First-principles data

transition-state theory on optB88-vdW//r2SCAN+rVV10 (no better than guessing on published processes) gives the initial uptake of HfCl4 after the inhibitor acetylacetone (enol) (100 Pa; a layer with a one-molecule gap in each cell wherever it stays) on bare C54-TiSi2(001) versus amorphous SiO2 with 4.1 OH per nm² (precursor at 10 Pa) (remark: r2SCAN+rVV10 missed its lab check on sticking probabilities; first steps on ideal surfaces, not a film's selectivity; one patch of a glass that a learned potential made; the slab has a lower form; this approach missed its lab check on selectivity; uptake on TiSi2(001) may be too high) a log10 of the uptake rate on TiSi2(001) over that on SiO2 at 150 °C of 0.0, a log10 of the uptake rate on TiSi2(001) over that on SiO2 at 250 °C of 0.0 and a log10 of the uptake rate on TiSi2(001) over that on SiO2 at 350 °C of 0.1.